Crystal, Case, Functional, Remark, Result
In2O3 (Ia-3) doped on In sites at an atomic ratio Mo/(Mo + In) = 6.25% (1.9×10²¹ cm⁻³), "periodic array of neutral dopants, site beside 6 O, at the undoped r2SCAN lattice, site symmetry -3, no spin-orbit coupling", r2SCAN meta-GGA, "not checked against measurements; another form is close in energy, and other methods may prefer it; dopant states pin the Fermi level, so the carrier count is an estimate", share of the conduction band edge on Mo 5.6 %; spin splitting of the conduction band edge (minority minus majority) 0.092 eV
"dissociative attachment of a free electron to (SiH3)2O (gas phase, products SiH2(OSiH3)⁻ and H)", -, CCSD(T)//ωB97X-D3(BJ), not checked against measurements, thermochemical threshold energy at 0 K 2.48 eV